Calculated properties

At the DFT (r2SCAN) level, a Zn atom (bonded to 4 O; 2.41 Å from the defect) at an O vacancy holding two H (charge 0; as two H on metals; the missing O was bonded to 2 Ga and 2 Zn; nearest metals Zn at 1.7 Å, Ga at 2.0 Å, Ga at 2.2 Å, Zn at 2.4 Å and Zn at 3.5 Å) in gallium zinc oxide (amorphous, 2 Ga per 1 Zn) (remark: such values missed their lab check; a learned potential made the glass; the sign means little, as η is near 1) shows a ⁶⁷Zn quadrupolar coupling constant C_Q of -22.8 MHz and a η<sub>Q</sub> of 0.93. According to LAK on r²SCAN geometries, a Zn atom (bonded to 4 O; 3.43 Å from the defect) at interstitial H (charge +1; as a hydroxyl; nearest metals Zn at 2.2 Å, Ga at 2.3 Å, Zn at 2.4 Å, Zn at 2.6 Å and Ga at 2.6 Å) in gallium zinc oxide (amorphous, 1 Ga per 1 Zn) (remark: such values missed their lab check; a learned potential made the glass) has a ⁶⁷Zn quadrupolar coupling constant C_Q of -18.7 MHz. At the LAK on r²SCAN geometries level, a Zn atom (bonded to 4 O; 3.84 Å from the defect) at an O vacancy (charge 0; the missing O was bonded to 2 In and 2 Zn; nearest metals In at 1.7 Å, Zn at 1.9 Å, Zn at 2.1 Å, In at 2.9 Å and Zn at 3.2 Å) in indium zinc oxide (amorphous, 1 In per 5 Zn) (remark: such values missed their lab check; a learned potential made the glass; it may ionize in a larger cell) shows a ⁶⁷Zn quadrupolar coupling constant C_Q of 15.3 MHz. According to DFT (r2SCAN), a Zn atom (neighbours O at 1.87, 1.87 and 1.90 Å; nearest metal Zn at 2.74 Å; 3.6 Å from the defect) at interstitial H (charge +1; as a hydroxyl; nearest metals Zn at 2.4 Å, Zn at 2.5 Å, In at 2.6 Å, In at 2.9 Å and Zn at 2.9 Å) in amorphous In-Zn oxide (In:Zn = 1:3) (remark: such values missed their lab check; a learned potential made the glass; includes a lasting rearrangement of the glass) has a ⁶⁷Zn quadrupolar coupling constant C_Q of 56.5 MHz and a η<sub>Q</sub> of 0.19. According to HSE06 on r²SCAN geometries, a Zn atom (bonded to 5 O; 2.67 Å from the defect) at an O vacancy holding one H (charge -1; as H on metal; the missing O was bonded to 2 In and 1 Ga; nearest metals In at 2.0 Å, In at 2.1 Å, Ga at 2.1 Å, Zn at 2.7 Å and Zn at 3.2 Å) in amorphous In-Ga-Zn-O (In:Ga:Zn = 2:1:1) (remark: such values missed their lab check; a learned potential made the glass; it may ionize in a larger cell; metals trap two of the electrons, and in HSE06 such forms are almost never as stable as charge +1) has a ⁶⁷Zn quadrupolar coupling constant C_Q of -3.6 MHz. According to LAK on r²SCAN geometries, a Zn atom (bonded to 5 O; 3.77 Å from the defect) at interstitial H (charge -1; as H on metal; nearest metals Ga at 1.7 Å, Zn at 1.8 Å, Zn at 2.3 Å, Ga at 2.4 Å and Ga at 3.5 Å) in amorphous In-Ga-Zn-O (In:Ga:Zn = 1:1:2) (remark: such values missed their lab check; a learned potential made the glass; usually not the lowest form at this charge) has a ⁶⁷Zn quadrupolar coupling constant C_Q of 25.4 MHz. According to DFT (r2SCAN), a Zn atom (bonded to 4 O; 3.91 Å from the defect) at interstitial H (charge -1; as H on metal; nearest metals In at 1.9 Å, In at 2.2 Å, Ga at 2.8 Å, Zn at 2.9 Å and In at 2.9 Å) in amorphous In-Ga-Zn-O (In:Ga:Zn = 3:1:1) (remark: such values missed their lab check; a learned potential made the glass; usually not the lowest form at this charge) has a ⁶⁷Zn quadrupolar coupling constant C_Q of 29.3 MHz and a η<sub>Q</sub> of 0.86. According to LAK on r²SCAN geometries, a Zn atom (bonded to 4 O; to 5 O without the defect; 2.42 Å from the defect) at an O vacancy (charge +2; the missing O was bonded to 2 Ga and 2 Zn; nearest metals Ga at 2.0 Å, Zn at 2.4 Å, Ga at 2.8 Å, Zn at 2.9 Å and Zn at 3.3 Å) in amorphous In-Ga-Zn-O (In:Ga:Zn = 1:4:1) (remark: such values missed their lab check; a learned potential made the glass) has a ⁶⁷Zn quadrupolar coupling constant C_Q of -17.5 MHz. According to DFT (r2SCAN), a Zn atom (bonded to 5 O at 2.01 to 2.16 Å) in amorphous In-Ga-Zn oxide (In:Ga:Zn = 2:1:2) (defect-free, quenched sample 5) (remark: such values missed their lab check; a learned potential made the glass) has a ⁶⁷Zn quadrupolar coupling constant C_Q of 16.9 MHz and a η<sub>Q</sub> of 0.59. At the HSE06 on r²SCAN geometries level, a Zn atom (bonded to 4 O; 3.97 Å from the defect) at an O vacancy holding one H (charge -1; as H on metal; the missing O was bonded to 1 In and 2 Zn; nearest metals Zn at 1.8 Å, In at 2.4 Å, Zn at 2.4 Å, In at 3.4 Å and Zn at 3.7 Å) in indium zinc oxide (amorphous, 1 In per 1 Zn) (remark: such values missed their lab check; a learned potential made the glass; it may ionize in a larger cell; metals trap two of the electrons, and in HSE06 such forms are almost never as stable as charge +1) shows a ⁶⁷Zn quadrupolar coupling constant C_Q of -25.8 MHz. At the DFT (r2SCAN) level, a Zn atom (bonded to 5 O; 2.83 Å from the defect) at an O vacancy holding two H (charge +2; as one H on metal and a hydroxyl; the missing O was bonded to 1 Ga and 3 Zn; nearest metals Ga at 1.7 Å, Zn at 2.1 Å, Zn at 2.1 Å, Zn at 2.3 Å and Zn at 3.4 Å) in amorphous Ga-Zn oxide (Ga:Zn = 1:5) (remark: such values missed their lab check; a learned potential made the glass) shows a ⁶⁷Zn quadrupolar coupling constant C_Q of -19.8 MHz and a η<sub>Q</sub> of 0.78. According to LAK on r²SCAN geometries, a Zn atom (bonded to 4 O; 3.93 Å from the defect) at an O vacancy (charge 0; the missing O was bonded to 1 In, 1 Ga and 1 Zn; nearest metals Ga at 1.4 Å, Zn at 1.6 Å, In at 2.1 Å, Zn at 3.3 Å and Zn at 3.4 Å) in amorphous In-Ga-Zn oxide (In:Ga:Zn = 5:1:3) (remark: such values missed their lab check; a learned potential made the glass) has a ⁶⁷Zn quadrupolar coupling constant C_Q of -22.5 MHz. According to HSE06 on r²SCAN geometries, a Zn atom (bonded to 4 O; 3.70 Å from the defect) at an O vacancy holding one H (charge +1; as H on metal; the missing O was bonded to 2 In and 2 Zn; nearest metals Zn at 1.9 Å, In at 2.3 Å, Zn at 2.6 Å, In at 2.7 Å and Zn at 3.1 Å) in amorphous In-Zn oxide (In:Zn = 1:2) (remark: such values missed their lab check; a learned potential made the glass) has a ⁶⁷Zn quadrupolar coupling constant C_Q of 15.3 MHz. According to HSE06 on r²SCAN geometries, a Zn atom (bonded to 4 O; 3.19 Å from the defect) at interstitial H (charge +1; as a hydroxyl; nearest metals Ga at 2.4 Å, Ga at 2.5 Å, Zn at 2.6 Å, Zn at 2.7 Å and Ga at 2.9 Å) in amorphous In-Ga-Zn-O (In:Ga:Zn = 1:3:6) (remark: such values missed their lab check; a learned potential made the glass) has a ⁶⁷Zn quadrupolar coupling constant C_Q of 18.8 MHz. At the HSE06 on r²SCAN geometries level, a Zn atom (bonded to 4 O; 3.59 Å from the defect) at interstitial H (charge -1; as a hydroxyl; nearest metals In at 2.4 Å, Ga at 2.5 Å, In at 2.5 Å, In at 2.6 Å and Zn at 2.7 Å) in amorphous In-Ga-Zn-O (In:Ga:Zn = 4:1:1) (remark: such values missed their lab check; a learned potential made the glass; it may ionize in a larger cell; metals trap two of the electrons, and in HSE06 such forms are almost never as stable as charge +1; includes a lasting rearrangement of the glass) shows a ⁶⁷Zn quadrupolar coupling constant C_Q of 8.3 MHz. According to HSE06 on r²SCAN geometries, a Zn atom (bonded to 5 O; 2.90 Å from the defect) at interstitial H (charge +1; as a hydroxyl; nearest metals Zn at 2.6 Å, In at 2.6 Å, In at 2.7 Å, Zn at 2.9 Å and Ga at 3.2 Å) in amorphous InGaZnO<sub>4</sub> quenched at 270 K/ps (remark: such values missed their lab check; a learned potential made the glass; includes a lasting rearrangement of the glass) has a ⁶⁷Zn quadrupolar coupling constant C_Q of 11.7 MHz.